DFT results

PBE+D3(BJ) predicts that trigonal S (sulfur) (space group P3₁21) has a density ρ of 2.234 g/cm^3, a mean nearest-neighbour distance of 2.077 Å, a lattice parameter a of 4.326 Å, a c of 4.410 Å and an average nearest-neighbor distance around S (CN = 2) of 2.077 Å. As measured, S (octahedral (orthorhombic), Fddd) has a density of 2.07 g/cm³ (273 K).